SiMe3(NHSiMe3) adsorbed on bare NiSi(010), in the setting Pnma, whose b is the shortest axis, coverage 0.44 per nm², intact by rev-vdW-DF2 (remark: the thin slab distorts; the surface is metastable, as it has a lower form; at best metastable, as a reacted form is lower in r2SCAN+rVV10) → closest bonding distance of adsorbate N to surface Si 2.07 Å
SiHN(C(CH3)(NCH3))(CH3) at the Si-terminated CoSi2 (111) surface by rev-vdW-DF2 → shortest interfacial N–Si bond, adsorbate N to surface Si 1.90 Å, shortest interfacial Si–Co bond, adsorbate Si to surface Co 2.20 Å, shortest adsorbate-surface Si-Si bond length 2.31 Å, d_max(C-N) within the adsorbate 1.47 Å, r(C–C) within the adsorbate 1.50 Å, N–Si bond length in the adsorbate 1.83 Å
adsorbed SiCl2N(CH3)2 on silicon-terminated MoSi2(10-11) (hexagonal polymorph) by rev-vdW-DF2 → shortest interfacial N–Si bond, adsorbate N to surface Si 2.02 Å, shortest interfacial Si–Mo bond, adsorbate Si to surface Mo 2.50 Å, shortest adsorbate-surface Si-Si bond length 2.75 Å, C–N bond length in the adsorbate 1.49 Å, N–Si bond length in the adsorbate 1.94 Å, d_max(Si-Cl) within the adsorbate 2.14 Å
trisilylamine adsorbed on dried amorphous SiO2, with strained, exposed Si and 1.4 free OH per nm², coverage 0.69 per nm², intact by r2SCAN+rVV10 (remark: one small patch, and a learned potential made the glass; the surface is metastable, as it has a lower form; at best metastable, as a reacted form is lower in r2SCAN+rVV10) → closest bonding distance of adsorbate N to surface Si 1.90 Å, largest-magnitude change in Si-N bond length on adsorption (signed) 0.103 Å, largest-magnitude change in Si-H bond length on adsorption (signed) -0.017 Å